Calculated properties

We ran optB86b-vdW on MoWPt4 in C2/m, no. 12 and found that its electronic density of states near the Fermi level (within about 0.4 eV) is 0.563 states/eV per atom.
We ran hybrid DFT (HSE06) on the (001) surface of LaCoO3 in Pnma (8.1 Å film) and found that its net magnetic moment μ is 0.40 μB/atom.
We ran PBEsol+DMFT on Sc3Ir2Co in Cmmm, no. 65 and found that its largest long-lived d-shell local moment in the paramagnetic state is 0.334 Bohr magnetons, its maximum instantaneous local moment of a d shell is 1.452 Bohr magnetons and its quasiparticle mass enhancement is 1.450.
When NbPt2Pd6 in C2/m, no. 12 is calculated with PET-OMAD-S (machine-learned potential), the Hill-averaged shear modulus GH is 74.01 GPa, the Young's modulus E in the Hill approximation is 198.8 GPa, the Poisson's ratio (Hill) is 0.343, the longitudinal wave velocity of the polycrystalline aggregate is 4.710 km/s, the S-wave velocity of the polycrystalline material is 2.302 km/s and the θD from the mean sound velocity is 313.4 K.
We ran DFT (LDA) on TiRuRhIn(110) surface in F-43m, no. 216 (8.8 Å film) and found that its electronic density of states near the Fermi level (within about 0.2 eV) is 0.594 states/eV per atom.
We ran hybrid DFT (HSE06) on NaLi2LaP2(11-20) surface in P-3m1, no. 164 (8.6 Å film) and found that its VBM depth below vacuum is 4.02 eV.
We ran DFT (r2SCAN) on PbCd2HgSe4 in I-42m, no. 121 and found that its bulk modulus B is 46 GPa.
We ran MS0 on Y3Ru2Au(110) surface in P4/mmm, no. 123 (12.0 Å film) (remark: doubtful: it includes the strain energy of another functional's geometry) and found that its surface energy γ is 1.50 J/m2.